DFT results

| crystal | space group | case | method | calculated min. direct gap [eV] | experimental value |
|---|---|---|---|---|---|
| 4H-SiC | P63mc | at 2 GPa | GW (G0W0@PBEsol) | 4.293 | SiC (cubic, F-43m) at ambient pressure: smallest direct gap 6.0 eV (300 K) |